DFT results

We ran r²SCAN0 on $\mathrm{Sn_{Nb}}$ in lanthanum niobium oxide (La$_{3}$NbO$_{7}$) (C222$_{1}$, No. 20) (substitution level 1/4) and found that its computed HOMO-LUMO energy gap ΔE$_{HL}$ is 3.131 eV, its total spin magnetic moment of the cell is 1 μ_B and its largest local spin magnetic moment μ$_{spin}$ is 0.495 μ_B.
We ran r2SCAN on S substituting for N (site 3 of 6) in In7N6As (P1) (1 in 12) and found that its substitutional energy is -0.73 eV.